Mg2RhH5 (space group I4mm) was studied in r2SCAN+rVV10, where its density equals 3.66 g/cm³, its energy above competing phases equals 13 meV/atom and its cohesive energy equals 3.02 eV/atom.
Na2MgSn (space group P63/mmc) was studied in hybrid DFT (HSE06), where its calculated least direct gap equals 0.50 eV.
FeMoO(PO4) (space group P4122) was studied in r2SCAN+U, where its calculated band gap equals 3.08 eV.
Within DFT (PBEsol), Na3MoRh2As3 (space group P21/m) is found to have a density of 5.75 g/cm³ and a states at Fermi level of 0.33 per eV per atom.
Zr2NiP (space group P21/m) was studied in DFT (r2SCAN), where its energy of formation equals -1.08 eV/atom.
V2MoB6 (space group P6/mmm) was studied in DFT (PBE), where its density equals 5.94 g/cm³, its energy above competing phases equals 53 meV/atom, its cohesive energy equals 6.66 eV/atom and its states at Fermi level equals 0.42 per eV per atom.
GdMg2Cu3 (space group P4/mmm) was studied in DFT (r2SCAN), where its density equals 6.39 g/cm³, its energy above competing phases equals 115 meV/atom, its cohesive energy equals 3.24 eV/atom and its states at Fermi level equals 0.49 per eV per atom.
Within r2SCAN+rVV10, CsOH·6H2O (space group Pmm2) is found to have a calculated least direct gap of 5.52 eV.
LiGdPb (space group P63mc) was studied in DFT (r2SCAN), where its largest atomic moment equals 7.23 μB, its magnetisation equals 0.00 T, its size of the spin polarisation at Fermi level equals 0.0 % and its lead of parallel spins over the best other order equals -17 meV per magnetic atom.
ZrCo2Be2 (space group I4/mmm) was studied in DFT (r2SCAN), where its energy above competing phases equals 66 meV/atom and its states at Fermi level equals 0.23 per eV per atom.
Within r2SCAN+U, CoVF8 (space group C2/c) is found to have a volume of 14.8 Å³/atom.
Ti4Nb3Ga2 (space group I4/mmm) was studied in DFT (r2SCAN), where its net moment equals 0.00 μB/atom.